A surface Ir atom (bonded to 9 Ir, and to O of the adsorbate; level with the adsorbate-free surface's top heavy atom) beside intact adsorbed H2O2 on bare Ir(111) (coverage 0.98 per nm²) was studied in PBEsol ΔSCF on r2SCAN+rVV10 geometries (remark: at best metastable, as a reacted form is lower), where its Ir 4f7/2 XPS peak position on a Fermi-referenced binding-energy scale calibrated with one measured line equals 60.66 eV and its ΔE_B(Ir 4f7/2) relative to the substrate line equals -0.14 eV.